Simulation summary

Q: What does rev-vdW-DF2 give for the band of the Hf-Cl stretch of Cl bonded to Hf (2 modes per cell) at the reacting site after the step O-HfCl3* + MeNH2 → O-HfCl2(NHMe)* + HCl (earlier: HfCl4 binds at O-H and loses Cl as HCl) on α-cristobalite SiO2(101) with 4.9 single silanols per nm² (1.6 nm² cell) (remark: not checked against measurements; the product may have lower forms; less sure, as it couples to atoms that were held)?
A: The IR intensity per cell with the field normal to the surface is 27 km/mol.